Simulation summary

tetragonal ordered LaBi2O4Br0.5Cl0.5 (I4/mmm, No. 139) was studied in r2SCAN, where its electron band mass equals 0.29 m₀.

wolframite-type InVO4 (P2/c) (+0.8% biaxial strain in the (001) plane) was studied in r2SCAN, where its electron band mass equals 2.48 m₀.